Computed values

Compound & Space group & Case & Theory & Result \\
\hline
B3As2Sb & I-4m2, No. 119 & biaxially strained by +2% in the (001) plane & WC & elastic strain energy 9.375 meV atom⁻¹; average in-plane stress (tensile positive) 5.007 GPa \\
Ti3NbCu2 & P4/mmm, No. 123 & using the Ti3NbPd2 cell parameters & optB86b-vdW & density of states within about 0.2 eV of the Fermi energy 1.346 states/eV per atom; electron spin polarization in an energy window around EF 3.53 %; maximum site-projected spin moment 0.585 μB \\